[r2SCAN] Y-Ti compound YTi (No. 57): formation energy = 0.09 eV per atom
[r2SCAN] La-Au-Ga compound La2Au3Ga (No. 44): formation energy = -0.83 eV per atom